rhombohedral HgK2Rb2Sb2 [R-3m] by r2SCAN+rVV10 → electron effective mass in the ab plane 0.33 m_e, effective electron mass in the c direction 0.20 m_e
C12H17ClN4O [P-1] by r2SCAN+rVV10 → me* (9° from [110]) 12 m_e, me* (13° from [1−11]) 42 m_e